Calculated properties

## InAgTe₂ (space group R3m), (112̄0) surface plane, d_slab = 9.3 Å
GGA-PBE results
surface energy σ: 0.2 J m⁻²

## Co (space group Fm-3m), (001) surface, 5.2 Å film
rev-vdW-DF2 results
remark: doubtful: it includes the strain energy of another functional's geometry
surface energy σ: 2.9 J m⁻²
measured: Co (Fm-3m): mean surface energy 1.95 J/m² (solid at melting point)

## Ir₂MoZrSi₂ (space group Pmn2₁), (100) surface plane, d_slab = 5.7 Å
LDA results
remark: doubtful: it includes the strain energy of another functional's geometry
surface energy σ: 3.2 J m⁻²

## GeSiO4 (space group P2/c), (001) surface, 4.7 Å film
GGA-PBEsol results
remark: doubtful: it includes the strain energy of another functional's geometry
surface energy σ: 1.4 J m⁻²

## Sn₂Co (space group I4/mcm), (101) surface plane, d_slab = 10.2 Å
r²SCAN results
surface energy σ: 0.8 J m⁻²

## GaAlNAs (space group P3m1), (11-20) surface, 3.6 Å film
PBE+D3(BJ) results
remark: doubtful: it includes the strain energy of another functional's geometry
surface energy σ: 0.4 J m⁻²

## MoHfAs₄ (space group Cm), (010) surface plane, d_slab = 5.0 Å
GGA-PBEsol results
surface energy σ: 1.7 J m⁻²

## In (space group I-43d), (001) surface, 9.0 Å film
GGA-PBEsol results
surface energy σ: 0.5 J m⁻²
measured: In (I4/mmm): mean surface energy 0.63 J/m² (generally measured just below melting point)

## In3Al2PAs4 (space group R3m), (11-20) surface, 6.3 Å film
GGA-PBE results
surface energy σ: 0.5 J m⁻²

## Be₂CaGe₂ (space group P4/nmm), (100) surface plane, d_slab = 3.9 Å
LDA results
surface energy σ: 1.1 J m⁻²

## ordered Mg₀.₅Zn₀.₅O (space group P3m1), (112̄0) surface plane, d_slab = 8.2 Å
MACE-MPA-0 (machine-learned potential) results
surface energy σ: 1.1 J m⁻²

## GeSi₄C (space group Imm2), (010) surface plane, d_slab = 3.7 Å
GGA-PBEsol results
surface energy σ: 1.1 J m⁻²

## zinc-blende AlP, (110) surface plane, d_slab = 9.6 Å
MACE-MPA-0 (machine-learned potential) results
surface energy σ: 0.9 J m⁻²

## ordered Sn₀.₅Ge₀.₅O₂ (space group P2₁/c), (001) surface plane, d_slab = 9.8 Å
RPBE results
remark: doubtful: it includes the strain energy of another functional's geometry
surface energy σ: 1.0 J m⁻²

## zinc-blende ZnS (space group F-43m), (110) surface, 17.0 Å film
Stillinger-Weber (force field) results
surface energy σ: 1.2 J m⁻²

## ordered Ga₀.₆Al₀.₄As (space group Imm2), (100) surface plane, d_slab = 6.1 Å
GGA-PBE results
surface energy σ: 0.7 J m⁻²

## TlNi₂S₂ (space group I4/mmm), (101) surface plane, d_slab = 3.6 Å
LDA results
surface energy σ: 0.6 J m⁻²

## Co2Ni3 (space group Immm), (001) surface, 18.4 Å film
GGA-PBEsol results
surface energy σ: 3.0 J m⁻²

## chalcopyrite CuGaSe2 (space group I-42d), (110) surface, 3.9 Å film
PET-OMAD-S (machine-learned potential) results
surface energy σ: 0.4 J m⁻²

## scheelite-type VYO₄, (001) surface plane, d_slab = 11.1 Å
GGA-PBE results
remark: doubtful: it includes the strain energy of another functional's geometry
surface energy σ: 0.7 J m⁻²

## NiPtFe₂ (space group Pmmm), (110) surface plane, d_slab = 8.5 Å
GGA-PBEsol results
surface energy σ: 2.2 J m⁻²

## AlN, (112̄0) surface plane, d_slab = 9.4 Å
SCAN results
remark: doubtful: it includes the strain energy of another functional's geometry
surface energy σ: 2.5 J m⁻²

## alpha-quartz GeO₂ (space group P3₂21), (0001) surface plane, d_slab = 5.6 Å
PBE+D3(BJ) results
remark: doubtful: it includes the strain energy of another functional's geometry
surface energy σ: 1.8 J m⁻²

## CuAl (space group R3̄m), (101̄0) surface plane, d_slab = 4.0 Å
EAM (force field) results
surface energy σ: 1.5 J m⁻²

## PdPtGe₂ (space group P2₁/m), (010) surface plane, d_slab = 3.6 Å
PET-OMat-S (machine-learned potential) results
surface energy σ: 0.7 J m⁻²

## GdFe2Ge2 (space group I4/mmm), (100) surface, 4.0 Å film
MACE-MPA-0 (machine-learned potential) results
surface energy σ: 1.4 J m⁻²

## InAgSe₂ (space group P4/nmm), (100) surface plane, d_slab = 5.9 Å
PBEsol+D3(BJ) results
remark: doubtful: it includes the strain energy of another functional's geometry
surface energy σ: 1.0 J m⁻²

## B2 HfRu (space group Pm-3m), (110) surface, 6.9 Å film
PET-OMAD-S (machine-learned potential) results
surface energy σ: 2.4 J m⁻²

## ordered Cd₀.₂Zn₀.₈Te (space group R3m), (112̄0) surface plane, d_slab = 6.5 Å
LDA results
remark: doubtful: it includes the strain energy of another functional's geometry
surface energy σ: 0.5 J m⁻²

## CoRu (space group P2/m), (001) surface plane, d_slab = 12.7 Å
MACE-MPA-0 (machine-learned potential) results
surface energy σ: 2.1 J m⁻²

## rutile SnO2 (space group P42/mnm), (100) surface, 7.2 Å film
rigid-ion Morse (force field) results
surface energy σ: 2.2 J m⁻²

## PbGe (space group R3̄m), (112̄0) surface plane, d_slab = 6.9 Å
LDA results
surface energy σ: 0.4 J m⁻²